Formula & Symmetry & Case & Theory & Result \\
\hline
CuBO$_2$ & I$\bar{4}$2d & (110) slab, d$_{slab}$ = 9.1 Å & HSE06 & average nearest-neighbor distance 1.586 Å; separation of the film's two opposite outermost atomic planes 8.464 Å; minimum atomic pair distance r$_{min}$ 1.329 Å \\
MgPd$_4$Sn$_2$ & R$\bar{3}$m & (0001) slab, d$_{slab}$ = 21.7 Å & HSE06 & computed electronic band gap 0.0 eV \\